Simulation summary

bare NiAl(110), As atom (bonded to 3 H, and to Ni of the surface) of intact adsorbed AsH3, coverage 1.08 per nm² / PBEsol ΔSCF on r2SCAN+rVV10 geometries (remark: its lab check passed, but had no case like this; its calibration, in a metal, may not carry over; at best metastable, as a reacted form is lower) / arsenic 3d5/2 electron binding energy below the Fermi level after calibration against a single experimental peak 42.55 eV